When Hf (0001) in contact with HfO₂ (210) (polar orthorhombic hafnia structure) is calculated with r²SCAN+rVV10, the spacing is 1.40 Å.
We ran r²SCAN+rVV10 on cubic Co₂MnSi (110) deposited on cubic GaN (110) (remark: this method failed a lab check: work of separation) and found that its work of separation is 2.11 J/m².